DFT results

Crystal  System  Method  Remark  Mean bond distance between the germanium atom and its first neighbours [Å]  Displacement Δr of Ge relative to the host lattice site [Å]  Average first-shell distance around the replaced atom in the undoped lattice [Å]
AlSb:Ge (F-43m, N_Ge = 2.7×10²⁰ cm⁻³, 1.56% of Al sites)  periodic array of neutral dopants, at the undoped r2SCAN+rVV10 lattice, site symmetry -43m  DFT-r2SCAN  not checked against measurements  2.725  0.00  2.667